Computed values

| compound | method | average Bader atomic charge of Pt [e] | average Bader atomic charge of Cu [e] |
|---|---|---|---|
| a random fcc Cu0.75Pt0.25 alloy | r2SCAN | -0.52 | 0.17 |